gaseous InF(OH)2, name: fluorodihydroxoindium by ωB97X-D3(BJ) => d(In–F) 1.955 Å, center–ligand internuclear distance R(In–O) 1.955 Å, fluorine–indium–oxygen angle 116 degrees, O–In–O valence angle 128 degrees
gaseous InF, name: indium monofluoride by ωB97X-D3(BJ) => d(In–F) 1.996 Å
gaseous InF2(NH2)⁺, doublet, cation of: amidodifluoroindium by ωB97X-D3(BJ) => center–ligand internuclear distance R(In–F) 1.879 Å, d(In–N) 2.228 Å, F–In–F valence angle 155 degrees, minimum bond angle θ(F–In–N) 102 degrees, largest fluorine–indium–nitrogen bond angle 103 degrees
gaseous InF3(CO) by PBE0-D3(BJ) => interatomic distance between the central indium atom and the fluorine atom of the ligand 1.932 Å, interatomic distance between the central indium atom and the carbon atom of the ligand 2.510 Å, IAO charge on the central In 1.59 e, net atomic charge of the central indium atom by Bader partitioning 2.06 e